| Compound | Case | Method | Remark | Ionization potential (IP) [eV] |
|---|---|---|---|---|
| MoWO6 | 2D sheet | HSEsol | doubtful | 9.2 |
| InS | sheet | PBE+SOC | - | 6.4 |